DFT results

HSE06 on r2SCAN geometries gives an O atom (bonded to 2 In and 1 Ga; 2.47 Å from the defect) at an O vacancy (charge +2; the missing O was bonded to 3 In and 1 Ga; nearest metals In at 2.0 Å, In at 2.2 Å, Ga at 2.8 Å, In at 2.8 Å and In at 3.5 Å) in amorphous InGaZnO4 quenched at 270 K/ps (remark: such values missed their lab check; a learned potential made the glass; the structure isn't a minimum in HSE06; includes a lasting rearrangement of the glass) a ¹⁷O C_Q of 5.79 MHz.